Computed values

Task: estimate the DD-PBE0 on HSE06 geometries result for a Mn substitutional on Zr (Mn_Zr) in m-zirconium(IV) oxide (charge state +2, total spin 1/2, approximate point group C1) (remark: the ground state is unsure; may be spin-contaminated).
Answer: total net spin on manganese atoms 2.96 electrons, total net spin on oxygen atoms -2.04 electrons and total net spin on zirconium atoms 0.08 electrons

Task: estimate the optB88-vdW on rev-vdW-DF2 geometries result for an ordered monolayer of the phosphonic acid C6H6F9O3P (R-PO(OH)2 → RPO3H* + ½ H2, R = 1H,1H,2H,2H-perfluorohexyl) on unmodified gold (111) (2.75 molecules per square nanometre, with 1 in the computational cell) (remark: not checked against measurements; noisy by about 0.05 eV; without the herringbone reconstruction).
Answer: substrate work function before coating 5.49 eV

Q: What does HISS give for a Si dangling bond (backed by two Si and one Ge, a model of the Pb1 centre) with N in place of the Si near the interface of SiO2 on Si0.75Ge0.25(001) strained to Si (1.0 Å into the Si0.75Ge0.25 from interface 1) (remark: one site in one model; not checked against measurements)?
A: The passivation reaction energy (negative if exothermic) exchanging atoms with N2 molecules and Si (Fermi level at mid-gap of Si0.75Ge0.25) is -1.51 eV.

Task: estimate the HISS result for the C interstitial near the Al2O3/4H-SiC(0001) interface (a-Al2O3 on 4H-SiC(000-1), C face, interface 2, 0.6 Å into the Al2O3, neighbours 1 C, 1 O at q = +2, 1 Al, 1 C, 1 O at q = -4) (remark: one site in one model; a metastable level in HSE06; the same calculation in HSE06 missed its lab check).
Answer: E(+2/+1) − EV in terms of the 4H-SiC valence band edge 0.95 eV

Task: estimate the HSE06 hybrid DFT result for the As-B pair (As_Ga–B_Ga) in zinc-blende gallium monoarsenide (charge +1, spin 1/2, about Cs symmetry, nucleus: As with 1 B at 2.13 Å, 2 Ga at 2.51 Å and 1 As at 2.65 Å, with the most spin) (remark: the isotropic part lacks core polarization; in a test radical the isotropic part was over 25% off the all-electron value).
Answer: A_iso(⁷⁵As) 311 MHz and b(⁷⁵As) (anisotropic hf term, A∥ = a + 2b) 94.6 MHz

Task: estimate the r2SCAN meta-GGA result for an added Zn atom in hafnium(III) nitride [Fm-3m, no. 225] (occupying a N site after displacing its N atom).
Answer: net Bader charge of zinc -1.11 e, atomic magnetic moment of zinc 0 Bohr magnetons, V_rel 22.8 Å^3, shortest Zn-N interatomic distance 1.85 angstrom and shortest Zn-Hf interatomic distance 2.39 angstrom

Q: What does RPBE//rev-vdW-DF2 give for the reaction AlH(dmap)* → Al(dmap)* + H* on Al/Cu-terminated η2-CuAl(001) (axes b < c < a) (dmap: 1-dimethylamino-2-propoxide) (remark: this method puts whole depositions too far uphill)?
A: The energy change of the surface reaction, each species adsorbed on its own is 0.20 eV.

Q: What does r2SCAN with semicore states give for an O atom (bonded to 1 In and 3 Ga at 1.86 to 2.27 Å) in amorphous oxide of In and Ga in the atomic ratio 1:2 (quenched structure 4, no defects) (remark: such values missed their lab check; a learned potential made the glass)?
A: The ¹⁷O quadrupolar coupling constant C_Q is 3.14 MHz.

Task: estimate the r2SCAN meta-GGA result for O on P's site next to Sn on In's site in zinc-blende InP [F-43m] (in its lowest form at each charge).
Answer: minimum principal component of the elastic dipole tensor for q = 0 (positive = expansive) -11.1 eV, middle principal value of the elastic dipole tensor Pij at q = 0 (positive = expands the crystal) -11.1 eV and maximum eigenvalue of the elastic dipole tensor Pij for q = 0 (positive = expansive) 2.1 eV

Q: What does DFT (PBEsol) give for the band of the C-H stretch of CH3 bonded to N (the highest in wavenumber of 3 such; one mode per cell) at the reacting site after the step SiMe3(NMe2) → SiMe3* + NMe2* on adsorbate-free hexagonal La2O3(0001) (computational cell 1.2 nm² in area) (remark: the product may have lower forms)?
A: The average length of the stretching bonds is 1.111 angstrom.

Q: What does HSE06 hybrid DFT give for an interstitial Ni atom (Ni_i) in ordered Mg0.5Zn0.5O [Pmc21, no. 26] (ordered alloy) (remark: a lower state may be missing; this method missed its lab check on levels)?
A: The 0–0 transition energy for hole capture starting from charge state +1 is 2.60 eV, the Franck-Condon shift dFC for capture of a hole by a center of charge +1 is 2.04 eV, the mean phonon energy ħω for hole capture at q = +1 is 39 meV, the lower bound on the HR factor for hole capture at charge +1 is 52.2 and the classical barrier for nonradiative hole capture in charge state +1 is 0.04 eV.

Q: What does r2SCAN+rVV10 give for a C atom (bonded to 3 H and N; one of 3 alike) of intact adsorbed NMe3 on amorphous SiO2 with 4.1 F per nm² (coverage 0.69 per nm²) (remark: one small patch, and a learned potential made the glass; the surface is metastable, as it has a lower form)?
A: The carbon–hydrogen bond length is 1.09 angstrom, the carbon–nitrogen bond length is 1.48 angstrom and the height h above the top non-H atom of the adsorbate-free slab is 2.0 angstrom.

Q: What does DD-PBE0 on HSE06 geometries give for C on O's site next to Si on Hf's site in HfZrO4 [Pc] (polar orthorhombic phase, Hf and Zr in alternate (001) planes, charge -1, spin 1/2, on the O site with 2 Hf and 2 Zr at a mean 2.19 Å, about C1 symmetry, nucleus: Zr with 6 O at 2.04 to 2.28 Å and 1 C at 2.33 Å, 2.33 Å from the atom with the most spin) (remark: this charge is never the stable one; the isotropic part lacks core polarization)?
A: The ⁹¹Zr anisotropic hyperfine coupling constant b (A∥ = a + 2b) is -6.84 MHz.

Task: estimate the r2SCAN+rVV10 on r2SCAN geometries result for cleavage on the (210) plane of iridium [Fm-3m, no. 225] (stepped fracture surface, in-plane cell vectors of 4.71 and 7.19 Å at 77° to each other) (remark: not checked against measurements).
Answer: relaxed cleavage energy (sum over both faces, most stable structure found in r2SCAN) 7.43 J/m2

Q: What does r2SCAN+rVV10 on rescaled r2SCAN geometries give for B trapped at a vacancy of N in tantalum heminitride [P-31m, no. 162] (energetically most favorable N site) (remark: not checked against measurements; the lowest interstitial has a host atom off its site, which may take a high barrier to reach; in the undisturbed crystal it would dissolve less, bind to vacancies more strongly and perhaps move faster)?
A: The log₁₀(N_vac/N_host) for a trapped B fraction of 0.5 at T = 100 °C is -29.6, the log₁₀(N_vac/N_host) for a trapped B fraction of 0.5 at T = 400 °C is -16.3 and the log₁₀(N_vac/N_host) for a trapped B fraction of 0.5 at T = 800 °C is -10.1.

Q: What does TASK on r2SCAN+rVV10 geometries give for a shorted thin-film capacitor of wurtzite-structured Al0.67Sc0.33N(0001) with Ti-terminated TiN(111) as top and bottom electrodes (8 cation planes thick, ordered alloy with zigzag chains of the rarer cation, rock-salt TiN strained to fit the film, single domain, with Si in place of all the outermost cations at its top interface) (remark: not checked against measurements; the electrode is strained by up to 5.6%; an interface reacted; carriers spilled into the film in r2SCAN+rVV10, so barriers and fields reflect a pinned band edge, not the interface)?
A: The difference in average electron barrier height of the two interfaces (polarization up minus down) is 0.67 eV.

Task: estimate the RPBE result for metallic silver [Fm-3m, no. 225] (under uniaxial tension along [100], all other stress components relaxed) (remark: past the first instability in r2SCAN).
Answer: true tensile stress at 12.5% strain 5.68 GPa, true tensile stress at 15% strain 6.69 GPa, true tensile stress at 17.5% strain 7.59 GPa, true tensile stress at 20% strain 8.36 GPa, true tensile stress at 22.5% strain 9.02 GPa and true tensile stress at 25% strain 9.53 GPa

Q: What does RPBE//rev-vdW-DF2 give for the surface reaction Al(CH3)3* → Al(CH3)2* + CH3* on the (211) facet of Rh precovered with 1.7 acac nm⁻² (1.78 nm² cell, acac: acetylacetonate) (remark: any barrier to entering the layer is left out; only an estimate, as no saddle converged)?
A: The transition-state energy referenced to the vapor-phase reactant is -0.65 eV.

Task: estimate the r2SCAN meta-GGA result for the Si-vacancy pair (Si_Al–V_O) in theta-aluminum(III) oxide (charge 0, at a 3-fold site of O, C1 symmetry, atom: the defect's Si, with 3 O and 1 Al as neighbours).
Answer: maximum eigenvalue of the atom's 3×3 on-site Hessian block (all other atoms frozen) 29.4 eV/Å², self-force constant along the middle principal axis with the rest of the lattice frozen 26.7 eV/Å² and lowest eigenvalue of the single-atom Hessian (all other atoms frozen) 18.1 eV/Å²

Task: estimate the r2SCAN meta-GGA result for an In atom (bonded to 6 O; 3.18 Å from the defect) at interstitial H (charge -1; as H on metal; nearest metals Ga at 1.6 Å, Ga at 2.3 Å, Ga at 2.4 Å, Ga at 2.9 Å and In at 3.2 Å) in amorphous In-Ga oxide (In:Ga = 1:5) (remark: not checked against measurements; a learned potential made the glass; usually not the lowest form at this charge; without the cell's charged background, about 0.2 eV higher per unit of positive charge; with the core hole its sign may differ).
Answer: In 1s binding energy shift in the initial-state approximation, relative to the In mean in the pristine film 0.07 eV and In 1s binding energy shift without final-state effects, relative to the same atom in the absence of the defect 0.14 eV

Task: estimate the harmonic transition-state theory on RPBE//rev-vdW-DF2 result for the decomposition of SiH4* to SiH3* + H* over silicon-terminated tetragonal MoSi2(112) with preadsorbed bromine (6.5 atoms/nm²) (slab area 1.24 × 10⁻¹⁴ cm² per cell) (remark: the surface itself rearranges; the layer rearranges into a higher form than its reference, and a lower one may exist; the layer has a lower arrangement that the search missed).
Answer: log₁₀(k_−1/s⁻¹), reverse step, per site with θ = 1 for each reacting adsorbate, T = 300 °C 6.8

Task: estimate the DD-r2SCAN result for a Ti substitutional on Ge (Ti_Ge) in alpha-quartz germanium(IV) oxide (spin-polarized, total moment 1 μB at charge state +1 and 0 μB at charge state 0) (remark: the same atoms are lower as another defect; such values missed their lab check).
Answer: vertical emission energy for radiative electron capture at charge state +1 4.71 eV, vertical excitation energy from the defect level to the CBM, initial charge state 0 7.68 eV, vertical optical emission energy, defect to valence band, charge 0 before capture 0.15 eV and E_abs for hole photoemission to the valence band from q = +1 (vertical) 3.12 eV

Task: estimate the r2SCAN meta-GGA result for a Zn atom (bonded to 4 O; 1.86 Å from the defect) at an O vacancy (charge 0; the missing O was bonded to 1 In and 2 Zn; nearest metals Zn at 1.6 Å, In at 1.6 Å, Zn at 1.9 Å, Ga at 3.4 Å and Ga at 3.6 Å) in In-Ga-Zn oxide (amorphous, 1:2:1 metal atomic ratio) (remark: such values missed their lab check; a learned potential made the glass).
Answer: C_Q (e²qQ/h) of ⁶⁷Zn -21.5 MHz and η (EFG) 0.65

Q: What does PBEsol on r2SCAN geometries give for vacancy-assisted Ru migration in hafnium(IV) carbide [Fm-3m, no. 225] (occupying the Hf lattice site, associated with a missing Hf atom) (remark: not checked against measurements; a lower path may be missing; activation energies built on it missed their lab check)?
A: The Em (3D) is 4.38 eV and the E_saddle,max (solute hops) − E_min (solute–vacancy pair) is 3.64 eV.